DFT-LDA gives the (001) surface of Sn2GeSi2 (C2/m) (11.5 Å film, hydrogen-capped) (remark: doubtful: it includes the strain energy of another functional's geometry) an excess energy per unit surface area vs. the bulk and free H2 molecules of 0.390 J m-2.

GGA-PBEsol predicts that Sn2SiGe3(100) surface (I-4m2) (H-capped slab of thickness 6.3 Å) has an excess energy per unit surface area vs. the bulk and free H2 molecules of 0.331 J m-2.

SCAN gives GeSi5(0001) surface (R32) (H-capped slab of thickness 12.7 Å) (remark: doubtful: it includes the strain energy of another functional's geometry) an excess energy per unit surface area vs. the bulk and free H2 molecules of 0.159 J m-2.

N12 gives ordered Sn0.2Ge0.4Si0.4(001) surface (C2/m) (H-capped slab of thickness 11.0 Å) (remark: doubtful: it includes the strain energy of another functional's geometry) an excess energy per unit surface area vs. the bulk and free H2 molecules of 0.548 J m-2.